{"formula": "CrB-type SrGe(001) surface", "case": "18.6 Å film", "xc": "DFT-r2SCAN", "surface energy [J m-2]": 0.57}
{"formula": "CaCdNb4O12", "sg": "C2/m", "xc": "MACE-MPA-0 (machine-learned potential)", "maximum zone-centre vibrational frequency of the computational cell [1/cm]": 706.8}
{"formula": "Y5HfP6(010) surface", "sg": "C2/m", "case": "17.6 Å film", "xc": "DFT-HSE06", "electronic DOS in a window of about ±0.2 eV centered on the Fermi energy [states/eV per atom]": 0.156}
{"formula": "AgSbS2", "sg": "P4mm", "lab value": "AgSbS2 (phase not stated): formation enthalpy = -103 kJ/mol, or -0.267 eV/atom (298 K, EMF)", "xc": "WC", "remark": "doubtful: it includes the strain energy of another functional's geometry", "formation energy from the elements [eV per atom]": -0.15}
{"formula": "Al8N2P4SbAs", "sg": "Fmm2", "xc": "DFT-r2SCAN", "calculated bandgap [eV]": 0.51}
{"formula": "Nb3N", "sg": "Pnma", "xc": "DFT-r2SCAN", "formation energy from the elements [eV per atom]": -0.72}
{"formula": "CaZnGe(11-20) surface", "sg": "P63/mmc", "case": "4.2 Å film", "xc": "DFT-HSE06", "ionization potential (IP) [eV]": 3.31}
{"formula": "Y3Ru2Au(110) surface", "sg": "P4/mmm", "case": "9.6 Å film", "xc": "DFT-PBEsol", "surface energy [J m-2]": 1.50}
{"formula": "MnBiS2Cl(010) surface", "sg": "Pnma", "case": "7.7 Å film", "xc": "DFT-PBEsol", "remark": "not the ground state", "magnetic moment [μB/atom]": 1.00}
{"formula": "MgW4Ir5", "sg": "P4/mmm", "case": "Mn-for-W substitution (site 1 of 2), 1 in 16", "xc": "DFT-r2SCAN", "electronic DOS in a window of about ±0.4 eV centered on the Fermi energy [states/eV per atom]": 0.551, "spin polarization around the Fermi energy [%]": -0.61, "highest spin moment of any atom [μB]": 3.075}
{"formula": "Fr2NiCl6(110) surface", "sg": "Fm-3m", "case": "14.5 Å film", "xc": "DFT-HSE06", "ionization potential (IP) [eV]": 7.52}
{"formula": "Fe4Pt3Pd2(001) surface", "sg": "C2/m", "case": "7.7 Å film", "xc": "vdW-DF-C09", "electronic DOS in a window of about ±0.2 eV centered on the Fermi energy [states/eV per atom]": 0.825, "spin polarization around the Fermi energy [%]": -61.36, "highest spin moment of any atom [μB]": 3.219}
{"formula": "Ti4Zn", "sg": "Fmmm", "xc": "PET-MAD-S 1.6 (machine-learned potential)", "remark": "doubtful: it relaxed to a cell whose proportions differ from the given one's by over 8%", "average volume per atom [Å^3/atom]": 16.6}
{"formula": "NiCu7Zn4", "sg": "P-1", "case": "Fe-for-Cu substitution (next to 7 Cu, 2 Ni and 3 Zn), 1 in 14", "xc": "SevenNet-0 (machine-learned potential)", "ΔE_sub [eV]": 0.38}
{"formula": "ordered In0.875Ga0.125As0.125Sb0.875", "sg": "P1", "case": "neutral In vacancy (site 1 of 7), 48-atom cell", "xc": "DFT-r2SCAN", "remark": "doubtful: the moment doesn't fit the electron count, so bands are partly filled on this k-mesh", "net magnetic moment of the simulation cell (spin only) [μB]": 0.725, "highest spin moment of any atom [μB]": 0.051}
{"formula": "Cu2CoSiO5", "sg": "C2/m", "case": "Fe-for-Co substitution, 1 in 4", "xc": "r2SCAN+rVV10", "calculated largest eigenvalue gap in the neighborhood of the Fermi level [eV]": 0.439, "calculated energy gap between occupied and unoccupied states [eV]": 0.000}
{"formula": "Mg4Pt2PdAg", "sg": "R-3m", "case": "(11-20) surface, 4.5 Å film", "xc": "DFT-r2SCAN", "calculated bandgap [eV]": 0.00}
{"formula": "SrYCuSe3", "sg": "P21/m", "xc": "PET-OMat-S (machine-learned potential)", "average volume per atom [Å^3/atom]": 25.7}
{"formula": "zinc-blende AlAs", "sg": "F-43m", "case": "(110) surface, 10.0 Å film", "lab value": "AlAs (zincblende, F-43m): electron affinity = 3.5 eV (298 K)", "xc": "SCAN", "electron affinity χ [eV]": 4.47}
{"formula": "KAgHfS3", "sg": "Cmcm", "xc": "DFT-PBEsol", "remark": "doubtful", "effective mass of electrons [m_e]": 0.62}
{"formula": "Cu4Al2InBS8", "sg": "C2", "xc": "rMS-RPBEl", "remark": "doubtful: it includes the strain energy of another functional's geometry", "formation energy from the elements [eV per atom]": -0.48}
{"formula": "CaYNi2As2", "sg": "P-3m1", "xc": "DFT (LDA)", "formation energy from the elements [eV per atom]": -0.97}
{"formula": "Y2HfRh2", "sg": "P4/mbm", "case": "neutral Rh vacancy, 30-atom cell, from the pure elements", "xc": "MACE-MPA-0 (machine-learned potential)", "E_f [eV]": 2.22}
{"formula": "ordered HfS0.2Se1.8", "sg": "Cm", "case": "sheet, 2 layers", "xc": "r2SCAN+D3(BJ)", "average nearest-neighbour interatomic distance [Å]": 2.635, "separation of the outermost nuclei along the surface normal [Å]": 9.377, "mean interlayer distance [Å]": 6.202}